RPBE gives Sr₂TiVTe₆ [P3̄m1] a magnetic moment of 0.11 μB per atom.
LDA predicts that FeCo₄ [I4/mmm] has a magnetic moment of 1.72 μB per atom. Experiment gives Fe0.2Co0.8 (alloy) a saturation moment per atom of 1.95 μB.
HSE03 gives VCuI₂F [C2/m] (at a pressure of 3 GPa) a magnetic moment of 0.00 μB per atom.
LDA predicts that MoVS₂Se₂ [P6̄m2] (+2.4% (0001) biaxial strain) has a magnetic moment of 0.00 μB per atom.
r2SCAN gives Ti₂MnFe [P4/mmm] (remark: doubtful) a magnetic moment of 0.20 μB per atom.
PBE predicts that PtRhCo₂ [P2/m] has a magnetic moment of 1.19 μB per atom.
TPSS predicts that TaVSe5 [Pm] (on the lattice of TaNbSe5) has a magnetic moment of 0.28 μB per atom.
r2SCAN+D3(BJ) predicts that Ba2OsGaO6 [Fm-3m] (remark: not the ground state) has a magnetic moment of 0.30 μB per atom.
PBE predicts that Mn₃Co₃Pt₂ [P4mm] (+2% (001) biaxial strain, out-of-plane dimension fixed) (remark: not the ground state) has a magnetic moment of 2.15 μB per atom.
PBEsol gives LaTiAl₂O₆ [Imm2] (keeping the LaYAl₂O₆ lattice) a magnetic moment of 0.10 μB per atom.
PBEsol+U gives HoRu₂Ge₂ [I4/mmm] a magnetic moment of 0.82 μB per atom.
WC predicts that RbV2O5 [Pmmn] has a magnetic moment of 0.12 μB per atom.
LDA+U predicts that NaKNiF₄ [I4mm] (-2.4% (001) biaxial strain) has a magnetic moment of 0.29 μB per atom.
r2SCAN predicts that BaSr2V6O15 [C2] has a magnetic moment of 0.00 μB per atom.
PW91 predicts that InCoO₃ [P6₃/mmc] has a magnetic moment of 0.34 μB per atom.
rSCAN predicts that IrCoAl₂ [P4/mmm] (-1% strain applied along the [110] axis) has a magnetic moment of 0.08 μB per atom.
PBE+U predicts that Mg₂VO₄ [Fd3̄m] (ferromagnetic (001) planes stacked antiferromagnetically) has a magnetic moment of 0.00 μB per atom.
PBE+D3(BJ) gives WVS₂Te₂ [P6̄m2] (keeping the WMoS₂Te₂ lattice) a magnetic moment of 0.16 μB per atom.
PBE predicts that austenite (Fe) (remark: not the ground state) has a magnetic moment of 1.06 μB per atom. Experimentally, Fe (fcc, Fm-3m) has a saturation moment per atom of 2.5 μB (film, metastable fcc, epitaxial, high-spin, lattice constant 3.65 A).
PBEsol predicts that CdMnSe₂ [Cm] (+1.6% (010) biaxial strain, out-of-plane dimension fixed) has a magnetic moment of 0.00 μB per atom.
PBEsol predicts that Mn5CdSe [P4/mmm] (-1.6% biaxial strain in the (001) plane) has a magnetic moment of 0.00 μB per atom.
PBE gives Co₃In₂Te₂ [R3̄m] a magnetic moment of 0.31 μB per atom.
PBE+D3(BJ) gives ordered MnSe₀.₂₅Te₀.₇₅ [P4mm] (keeping the Fe₄SeTe₃ lattice) a magnetic moment of 0.75 μB per atom.
PBE gives Mn₂PdNiSb₂ [P6̄2m] a magnetic moment of 1.18 μB per atom.
PBE gives W2CrO9 [Cmmm] (on the lattice of W2MoO9) a magnetic moment of 0.00 μB per atom.
PBE gives NiAs-type CrTe (-1% (0001) biaxial strain) (remark: not the ground state) a magnetic moment of 0.00 μB per atom. In experiments on unstrained CrTe (P63/mmc), the saturation moment per atom is 1.25 μB.
PBE gives MgNiCr4O8 [F-43m] (+2.4% biaxial strain in the (111) plane) a magnetic moment of 0.88 μB per atom.
r2SCAN gives MnFeCO₄ [Pnma] a magnetic moment of 0.00 μB per atom.
LDA+U gives MnGeS₂ [C2/m] (-0.5% (001) biaxial strain) a magnetic moment of 0.00 μB per atom.
PBE predicts that MgCoTe2 [P-4m2] (remark: not the ground state; doubtful) has a magnetic moment of 0.37 μB per atom.
PW91 predicts that MnFe [Pm3̄m] has a magnetic moment of 1.47 μB per atom.
PBE gives BiRuFe2O6 [R3] (at 5 GPa) (remark: not the ground state) a magnetic moment of 0.82 μB per atom.